Simulation summary

pair of neutral Ti and Ni atoms in vacuum, classical trajectories on the repulsive branch of the lowest potential curve found, at the stated c.m. energy
functional: scalar-relativistic CCSD(T)
remark: not checked against measurements
diffusion cross section at 100 eV: 3.00 Å²
diffusion cross section at 300 eV: 1.85 Å²
diffusion cross section at 1000 eV: 1.01 Å²
diffusion cross section at 3000 eV: 0.520 Å²

amorphous HfO2 with 6.7 F per nm², surface Hf atom (bonded to 6 O and F; 3.5 Å below the surface's top heavy atom; one of 2 alike)
functional: r2SCAN ΔSCF on r2SCAN+rVV10 geometries
remark: its lab check passed, but had no case like this; one small patch, and a learned potential made the glass; the surface is metastable, as it has a lower form; its calibration, in a metal, may not carry over; less sure for a transition metal in a compound
Hf 4f7/2 XPS binding energy on the vacuum scale with single-line experimental calibration: 22.35 eV

monoclinic ZrO2 (P21/c), B migration by the interstitial mechanism, path: the lowest for long-range travel along one line, charge +3
functional: HSE06
remark: a rival form or path lies close; not checked against measurements
migration volume (positive if pressure raises the barrier): -5.7 Å^3
dE_m/dε for in-plane biaxial strain, (001) plane (ε > 0 in tension): -114 meV/%
change in migration barrier per unit tensile strain, uniaxial stress along [100]: 44 meV/%

gas-phase dissociative ionization e⁻ + SiMe3(NEt2) → SiMe3 + NEt2⁺ (rearranged) + 2 e⁻
functional: ωB97M-V//ωB97X-D3(BJ)
remark: not checked against measurements
0 K thermochemical limit for the reaction: 9.20 eV

4H-silicon carbide (P6₃mc), substitutional Au impurity at the Si site (Au(Si)), energetically preferred configuration in each charge state
functional: HSE06
remark: not checked against measurements
change in defect formation energy at -1.5% volumetric strain under hydrostatic deformation, charge state 0: 194 meV
change in defect formation energy at +1.5% volumetric strain under hydrostatic deformation, charge state 0: -188 meV
ΔE_form (-2% biaxial strain, (001) plane, q = 0): 446 meV
ΔE_form (+2% biaxial strain, (001) plane, q = 0): -449 meV
formation energy at -1% strain under [100] uniaxial stress relative to the unstrained crystal, charge state 0, energetically most favourable orientation: 86 meV
formation energy at +1% strain under [100] uniaxial stress relative to the unstrained crystal, charge state 0, energetically most favourable orientation: -91 meV

pair of neutral Ag and Ir atoms in vacuum, lowest state found, impact parameter b = 0, vs. E_cm
functional: scalar-relativistic CCSD(T)
remark: not checked against measurements; lacks spin-orbit coupling, which matters here
distance of closest approach r_0 at E = 1 eV: 2.024 Å
distance of closest approach r_0 at E = 3 eV: 1.920 Å
distance of closest approach r_0 at E = 10 eV: 1.726 Å
distance of closest approach r_0 at E = 30 eV: 1.491 Å
distance of closest approach r_0 at E = 100 eV: 1.220 Å

P42/nmc tetragonal HfO₂, La on 6.25% of cation sites, compensating O vacancies on 1.56% of O sites, film constrained in plane to the (111) net of the polar phase, biaxially strained by -1%, own lowest-energy orientation, alloy modeled by one Hf₃₀La₂O₆₃ SQS
functional: r2SCAN
remark: not checked against measurements; the tetragonal cell is distorted, and is tetragonal only on average
min(a_pc, b_pc, c_pc): 5.115 Å
second-longest pseudocubic lattice parameter: 5.125 Å
max(a_pc, b_pc, c_pc): 5.164 Å

clean RuAl(110), Cl atom (bonded to W, and to Al and 2 Ru of the surface) of intact adsorbed WCl6, surface concentration Γ = 1.00 nm⁻²
functional: r2SCAN+rVV10
remark: at best metastable, as a reacted form is lower
internuclear distance of the chlorine-tungsten bond: 2.51 Å
Cl–Al bond length to the surface: 2.54 Å
Cl–Ru bond length to the surface: 2.58 Å
height above the topmost non-hydrogen atom of the adsorbate-free surface: 2.0 Å

reaction Al(CH3CH(CH2)CH3)(dmap)* → Al(CH3CH(CH2)CH3)* + dmap* on Al/Ni-terminated NiAl(110), dmap: 1-dimethylamino-2-propoxide
functional: rev-vdW-DF2
remark: the saddle has no imaginary mode on a rigid slab; a much lower path may exist; DFT didn't follow the whole path
Al-O bond length in the transition state (breaking bond): 2.60 Å
net atomic Bader charges summed over the adsorbate in the transition state: -0.09 e
zero-point energy correction to the forward activation energy: -0.05 eV

thermal ALD of Cu on Cu(111) from Cu(dmap)2, then H2O, doses: 10 Pa for 2 s then 100 Pa for 10 s, with 5 s purges, dmap: 1-dimethylamino-2-propoxide
functional: a mean-field microkinetic model on r2SCAN+rVV10//rev-vdW-DF2 (worse than guessing on published processes)
remark: this model missed its lab check; the precursor already loosens a ligand as it lands; the model has no sink for the precursor's carbon, so any that stays limits growth; unlimited, CVD-like growth from an endless supply of gas
net Cu deposition per ALD cycle at 100 °C: 330 atoms/nm²
net Cu deposition per ALD cycle at 200 °C: 5500 atoms/nm²

In-Ga-Zn oxide (amorphous, 5:1:3 metal atomic ratio), Ga atom (bonded to 5 O; 2.99 Å from the defect) at interstitial H (charge +1; as a hydroxyl; nearest metals Zn at 2.6 Å, In at 2.8 Å, Zn at 2.8 Å, In at 2.9 Å and Ga at 3.0 Å)
functional: r2SCAN
remark: such values missed their lab check; a learned potential made the glass; includes a lasting rearrangement of the glass
nuclear quadrupole coupling constant C_Q of ⁷¹Ga: 15.9 MHz
η (EFG): 0.85

Al-doped HfO2/SiO2 on Si(001), O atom (bonded to 2 Si at 1.61 Å with an angle of 141°; 3.0 Å into the amorphous SiO2 from the Si/SiO2 interface at the channel's upper face) in a stack
functional: HSE06
remark: one small model of the interface
ground-state intrinsic atomic orbital (IAO) charge on the oxygen atom: -0.93 e